DFT results

When a C atom (in C8H8O2Ru; bonded to H, 2 C and Ru; C-C 1.42 to 1.43 Å, C-Ru 2.16 Å; one of 2 alike) of the adsorbed product of the step Ru(chd)(CO)3 → Ru(chd)(CO)2* + CO (chd = 1,3-cyclohexadiene) on β-Si<sub>3</sub>N<sub>4</sub>(0001) surface with 6.0 NH<sub>2</sub> and 6.0 NH groups per nm² (coverage 0.67 per nm²) is calculated with r2SCAN+rVV10 (remark: the product may have lower forms), the bond length d(C-H) is 1.08 Å and the perpendicular height above the outermost heavy atom of the adsorbate-free substrate is 4.0 Å.

When the reaction RuCp(CO)* → Ru(CO)* + (Cp)* on Ru(0001) is calculated with harmonic transition-state theory on r2SCAN+rVV10//rev-vdW-DF2 (remark: the same calculation in rev-vdW-DF2 missed its lab check on barriers; close to its periodic image, so may depend on the cell's size; DFT didn't follow the whole path), the log₁₀ of the forward rate constant k<sub>f</sub> (s⁻¹) at 200 °C is 5.5, the log₁₀ of the forward rate constant k<sub>f</sub> (s⁻¹) at 300 °C is 6.7, the log₁₀ of the forward rate constant k<sub>f</sub> (s⁻¹) at 400 °C is 7.5 and the log10 of the backward rate constant in site⁻¹ s⁻¹ at 300 °C and unit coverages is 7.3.

We ran RPBE-D3//r2SCAN+rVV10 on (di-sec-butylamino)silane adsorbed on α-cristobalite SiO2(101) with 4.9 single silanols per nm² (coverage 0.61 per nm², intact) (remark: the same calculation in r2SCAN+rVV10 missed its lab check) and found that its adsorption energy, defined as E(adsorbate/surface) − E(surface) − E(free adsorbate) is -0.65 eV.

We ran HSE06 on r2SCAN geometries on an In atom (bonded to 6 O; 3.68 Å from the defect) at interstitial H (charge -1; as a hydroxyl; nearest metals Ga at 2.4 Å, Zn at 2.6 Å, Ga at 2.6 Å, In at 2.7 Å and In at 2.9 Å) in amorphous InGaZnO<sub>4</sub> generated with a cooling rate of 3 K/ps (remark: such values missed their lab check, which had only other elements; a learned potential made the glass; metals trap two of the electrons, and in HSE06 such forms are almost never as stable as charge +1; includes a lasting rearrangement of the glass) and found that its C_Q(¹¹⁵In) is -221 MHz.

We ran RPBE//r2SCAN+rVV10 on the etch step (*Si)2(*SiI)SiI → the surface without it + SiI2(g) (SiI2 leaving, with its neighbour's I; once the site has reacted with 1 I2) on clean Si(100)-p(2×2) with buckled dimers (1.18 nm² cell) (remark: not checked against measurements; for the first to leave a perfect terrace; it's only for a move to another site) and found that its reaction energy with the adsorbed products as the final state is 2.37 eV.

When the single Shockley stacking fault (4,2) on (0001) in SiC in P63mc (6H polytype, Zhdanov numbers counted towards the Si face, repeated every 45 Å) is calculated with r²SCAN (remark: not checked against measurements; a shift away from the gap comes only from the repetition), the calculated BGN is 0.194 eV, the ΔE<sub>VBM</sub> (E<sub>VBM</sub> minus that of the perfect crystal) is -0.005 eV and the conduction band minimum relative to that of the pristine bulk is -0.199 eV.

We ran rev-vdW-DF2//r2SCAN+rVV10 on the etch step HF(g) → F (on 1 Hf) + H (on 1 O) (HF splitting its H-F bond, starting over Hf and O) on amorphous HfO<sub>2</sub> with 6.7 F/nm² (1.19 nm² cell) (remark: not checked against measurements; one patch of a glass that a learned potential made; the surface is metastable, as it has a lower form) and found that its adsorption energy of the unreacted molecule (negative = exothermic) is -0.49 eV, its E(product) − E(separated reactants) is -1.01 eV and its net energy change ΔE from infinitely separated reactants to the lowest-energy product structure found for the same dissociation (whether or not bonded as in the equation) is -1.05 eV.

When the reaction [C6H6N]* + WCl5 → Cl* + [C6H6N]WCl4 at a full inhibitor layer of aniline (bound by aniline + OH* → C6H6N* + H2O; 4.5 per nm²) on amorphous Al<sub>2</sub>O<sub>3</sub> with 7.2 OH/nm² (1.11 nm² cell, gas at 10 Pa) is calculated with transition-state theory on HSE06-D3(BJ)//r2SCAN+rVV10 (remark: not checked against measurements; its electronic state is in doubt; one patch of a glass that a learned potential made; the slab has a lower form; the top may be a constrained point on the way into the layer; with estimated vibrations), the log10 of the site-normalised net rate (s⁻¹) at 250 °C, parallel reactions not considered is -21.0, the log10 of the site-normalised net rate (s⁻¹) at 400 °C, parallel reactions not considered is -16.6 and the log10 of the site-normalised net rate (s⁻¹) at 550 °C, parallel reactions not considered is -13.7.

When *C<sub>2</sub>H<sub>5</sub> → *C<sub>2</sub>H<sub>4</sub> + *H over Rh(111) is calculated with r2SCAN+rVV10//rev-vdW-DF2 (remark: the same calculation in rev-vdW-DF2 missed its lab check; the slab's lower magnetic state isn't used), the activation energy (E<sub>a</sub>) relative to the adsorbed reactant state is 0.32 eV.

When the reaction H2O* + Cl* → HCl* + OH* on Si-terminated C49-TiSi2(021) (axes a < c < b) is calculated with harmonic transition-state theory on rev-vdW-DF2 (remark: this method missed its lab check on barriers), the common logarithm of the rate constant of the forward reaction in s⁻¹ per site, at 200 °C and unit coverages is 5.9, the common logarithm of the rate constant of the forward reaction in s⁻¹ per site, at 300 °C and unit coverages is 6.9, the common logarithm of the rate constant of the forward reaction in s⁻¹ per site, at 400 °C and unit coverages is 7.7 and the log10 of the backward rate constant in site⁻¹ s⁻¹ at 300 °C and unit coverages is 8.5.

We ran optB88-vdW//rev-vdW-DF2 on *C<sub>2</sub>H<sub>6</sub> → *C<sub>2</sub>H<sub>5</sub> + *H over Mo(110) (remark: not checked against measurements) and found that its Δ<sub>r</sub>E for separately adsorbed species is -0.60 eV.

When CH<sub>2</sub>CNCH<sub>2</sub>/Cu(111) is calculated with rev-vdW-DF2 (remark: this method missed its lab check), the formation energy E<sub>f</sub> with respect to gaseous CH<sub>4</sub>, NH<sub>3</sub> and H<sub>2</sub> is 4.81 eV.

When a pseudomorphic Pt overlayer on Pd(100) is calculated with RPBE (remark: the same calculation in r2SCAN+rVV10 missed its lab check on wetting; the program warned about an electronic state; the slab's magnetism may be an artefact), the ΔE<sub>f</sub> (ML 1) per atom vs. unstrained bulk metal, negative for wetting is 0.14 eV, the energy cost per atom of growing monolayer 2 from strain-free bulk metal is 0.01 eV, the energy cost per atom of growing monolayer 3 from strain-free bulk metal is -0.01 eV, the formation energy of the first monolayer per unit area, from the bulk metal and the bare substrate is 0.28 J/m², the energy released per atom on forming the first monolayer from free gas-phase atoms (positive if exothermic) is 4.69 eV and the overlayer-to-subsurface energy difference per atom, E<sub>sub</sub> − E<sub>surf</sub>, for the first ML capped by one substrate layer is -0.17 eV.

We ran HSE06 (relaxed in HSE06) + transition-state theory with r2SCAN prefactors on H_i defect in amorphous In-Ga-Zn oxide, cation ratio In:Ga:Zn = 5:1:6 (mean over sites) (remark: a learned potential made the glass; not checked against measurements; in r2SCAN it would probably ionise first at some sites) and found that its log10(k/s⁻¹) of the lowest-barrier metal-to-metal H hop at 100 °C, q = -1 is 2.6, its log10(k/s⁻¹) of the lowest-barrier metal-to-metal H hop at 250 °C, q = -1 is 5.6 and its log10(k/s⁻¹) of the lowest-barrier metal-to-metal H hop at 400 °C, q = -1 is 7.3.

When the nitrogen-on-oxygen substitutional defect in amorphous indium-gallium-zinc oxide (In:Ga:Zn molar ratio of 5:1:3) (at an O site originally bonded to Ga at 1.79 Å, Zn at 1.88 Å, In at 2.10 Å) is calculated with HSE06 (remark: a learned potential made the glass; not checked against measurements, and a related check on crystals missed; a single hole may be bound too weakly; one site in one model), the transition level ε(0/+) measured down from the CBM is -0.01 eV, the transition level ε(-/0) measured down from the CBM is -0.12 eV, the transition level ε(0/+) measured from the VBM is 2.07 eV and the transition level ε(-/0) measured from the VBM is 2.17 eV.